1. bare ruthenium(0001) versus amorphous SiO2, OH coverage 4.1 nm⁻², initial uptake of (2,4-dimethylpentadienyl)(ethylcyclopentadienyl)ruthenium after the inhibitor butanal (100 Pa; a layer with a one-molecule gap in each cell wherever it stays), precursor at 10 Pa: transition-state theory on optB88-vdW//r2SCAN+rVV10 (no better than guessing on published processes) (remark: r2SCAN+rVV10 missed its lab check on sticking probabilities; first steps on ideal surfaces, not a film's selectivity; one patch of a glass that a learned potential made; the limits are for a further step that takes 1 s or no time; the slab has a lower form; this approach missed its lab check on selectivity; uptake on Ru(0001) may be too high; uptake on SiO2 is rough) lower limit of log10 of the uptake rate on Ru(0001) over that on SiO2 (150 °C) -1.0, upper limit of log10 of the uptake rate on Ru(0001) over that on SiO2 (150 °C) 3.2